We ran PBEsol ΔSCF on r2SCAN+rVV10 geometries on a surface Hf atom (bonded to 6 O, and to O of the adsorbate; 1.8 Å below the adsorbate-free surface's top heavy atom; one of 3 alike) beside intact adsorbed Ti(OMe)4 on (-111)-oriented monoclinic HfO2 after surface hydroxylation (2.3 × 10¹⁴ terminal and 2.3 × 10¹⁴ bridging OH groups/cm²) (at a coverage of 0.76/nm²) (remark: its lab check passed, but had no case like this; its calibration, in a metal, may not carry over; a bond of the surface opens; less sure for a transition metal in a compound) and found that its binding energy Eb of the hafnium 4f7/2 level with respect to the vacuum level of the surface without adsorbates (calibrated to one measured line) is 21.14 eV.